Computed values

r2SCAN predicts that B10 Ir3 Os7 (P$\bar{6}$m2) (without spin polarization) has a density ρ of 16.08 g/cm3, a cohesion energy of 7.25 eV/atom and a N(E$_F$) of 0.241 per eV per atom.
r2SCAN gives Fe2 Mg1 Ni1 Sc4 (I4/mmm) a density ρ of 4.34 g/cm3, an energy relative to competing phases of 198 meV per atom, a cohesion energy of 3.98 eV/atom and a N(E$_F$) of 0.63 per eV per atom.
the RPA on the volume (on r2SCAN's orbitals) gives Co2MnO5(OH) (Pmn21) an equilibrium volume V$_0$ within the random phase approximation (RPA) of 8.16 Å^3/atom.
r2SCAN gives TbTiTaN4 (P21/c) a ΔH$_f$ of -1.6 eV/atom.
UppASD on a fit to orders in HSE06 gives Cu1 Er1 Fe1 O5 Sr1 (P4mm) (couplings: orders-hse06, transition: Néel, kelvin: 300) a highest magnon frequency at room temperature of 78.3 THz, a highest-energy magnon linewidth at room temperature of 4.0 THz and a Néel point adopted for the spin-dynamics calculation of 699 K.
r2SCAN+U predicts that CaFeScO4 (P21/c) has a ΔH$_f$ of -3.0 eV/atom.
r2SCAN gives Cu2 Ir1 O5 Sr2 (Cmce) a maximum atomic magnetic moment μ$_{max}$ of 0.64 Bohr magnetons, a saturation magnetic polarisation J$_s$ of 0.04 T, a magnitude of the spin polarisation of the Fermi-level density of states of 41 % and a magnetic energy difference ΔE = E$_{other}$ − E$_{FM}$ (lowest-energy other order) of -25 meV per magnetic atom.
r2SCAN gives Ni3Ga2Ge (P63/mmc) a V/N of 14 Å^3/atom.
r2SCAN gives Ge1 Li3 S2 (P2/m) a calculated electronic band gap of 0.8 eV.
r2SCAN predicts that the (210) surface plane of Mn3 Sn2 Ti3 (Pn$\bar{3}$m) has a surface energy γ of 1.5 J m-2.
PBEsol predicts that C5 Co2 Ni1 Ti5 (Pmma) has a ΔH$_f$ of -0.6 eV/atom.
r2SCAN+U predicts that C1 O8 Si1 V4 (P$\bar{1}$) has a maximum atomic magnetic moment μ$_{max}$ of 0.89 Bohr magnetons, a saturation magnetic polarisation J$_s$ of 0.14 T and a magnetic energy difference ΔE = E$_{other}$ − E$_{FM}$ (lowest-energy other order) of -53.6 meV per magnetic atom.
r2SCAN gives Ba1 Fe2 Ge1 Se6 (C2/c) a ΔH$_f$ of -0.7 eV/atom.
r2SCAN+rVV10 gives Fe3CrC2O4F12 (Cm) a modulus of elasticity in shear of 36 GPa and an elastic modulus (E) of 92 GPa.
r2SCAN+U gives Fe3 Ga1 O6 (Pna2$_1$) an energy gain of noncollinear order over the lowest collinear state of 5.8 meV per magnetic atom, an energy lowering due to spin noncollinearity with the structure frozen of 6.9 meV per magnetic atom, an energy lowering from the most stable planar or collinear to a non-coplanar spin structure of 0.0 meV per magnetic atom, a stabilization energy of the most stable spin configuration found, collinear or not, relative to the trial's own configuration of 13.0 meV per magnetic atom, an angle between the nearest non-collinear spins of 142 degrees and a net moment per magnetic atom from an unconstrained noncollinear calculation of 0.50 Bohr magnetons.
r2SCAN+U predicts that Al4 Cr1 Cu8 Ge1 O14 (Cm) has a magnetic moment of 0.0 μB/atom.